{"compound": "Ga8PAs6Sb", "space_group": "Pmm2", "system": "neutral antisite P on the As sublattice (PAs) (site 3 of 3), calculated in a cell of 32 atoms", "method": "PBE+D4", "computed maximum gap around the Fermi energy [eV]": 0.405, "computed gap between the highest occupied and lowest unoccupied levels [eV]": 0.405}
{"compound": "Zn5S4Se", "space_group": "R3m", "method": "PET-OMat-S (machine-learned potential)", "formation energy [eV/atom]": -0.79}
{"compound": "chalcopyrite ZnSnP2", "space_group": "I-42d", "system": "(110) surface, 7.9 Å slab", "method": "DFT (LDA)", "mean nearest-neighbour distance [Å]": 2.355, "distance between the top and bottom atomic planes of the slab [Å]": 6.371, "minimum interatomic distance [Å]": 2.288}
{"compound": "BiSb3Se4Te2", "space_group": "Pm", "method": "r2SCAN+rVV10", "effective mass of electrons [m_0]": 0.11}
{"compound": "WMo3Se2Te6", "space_group": "Pm", "method": "r2SCAN+rVV10", "a [Å]": 6.033, "cell parameter along the b axis [Å]": 3.483, "cell parameter along the c axis [Å]": 14.03}
{"compound": "ZrTiO4", "space_group": "C2/m", "method": "DFT-PBEsol", "a [Å]": 10.85, "cell parameter along the b axis [Å]": 3.878, "cell parameter along the c axis [Å]": 7.756, "density [g/cm³]": 4.429, "mean nearest-neighbour distance [Å]": 1.959, "cell angle beta (conventional cell) [°]": 111.1, "observed": "ZrTiO4 (orthorhombic, Pbcn): density = 5.15 g/cm³ (theoretical density from unit cell)"}
{"compound": "CoPtNi", "space_group": "P3m1", "system": "Ir substituting for Pt, 1 in 9", "method": "rev-vdW-DF2", "mean density of states in a window of roughly ±0.4 eV centred on EF [states/eV per atom]": 1.248, "spin polarization near the Fermi level [%]": -62.40, "total spin magnetic moment of the cell [Bohr magnetons]": 24.58, "max. atomic spin moment ms [Bohr magnetons]": 1.836}
{"compound": "L12 LaPd3", "space_group": "Pm-3m", "system": "(111) surface, 9.6 Å slab", "method": "DFT-r2SCAN", "mean density of states in a window of roughly ±0.2 eV centred on EF [states/eV per atom]": 0.299}
{"compound": "GaTa4Se8", "space_group": "F-43m", "system": "(001) surface, 10.3 Å film", "method": "DFT-r2SCAN", "mean density of states in a window of roughly ±0.2 eV centred on EF [states/eV per atom]": 0.352}
{"compound": "Mn2IrAu", "space_group": "P4/mmm", "system": "(110) surface, 5.9 Å slab", "method": "DFT-PBEsol", "remark": "not the ground state", "net magnetic moment μ [μB per atom]": 2.03}
{"compound": "HfTiSe4", "space_group": "C2/m", "method": "PBE+D3(BJ)", "cell volume per atom [Å³ per atom]": 22.4}
{"compound": "Cu2ScGaO4", "space_group": "P-3m1", "system": "Ti substituting for Ga, 1 in 4", "method": "DFT-PBEsol", "remark": "doubtful: the moment doesn't fit the electron count, so bands are partly filled on this k-mesh", "total spin magnetic moment of the cell [Bohr magnetons]": 0.875, "max. atomic spin moment ms [Bohr magnetons]": 0.552}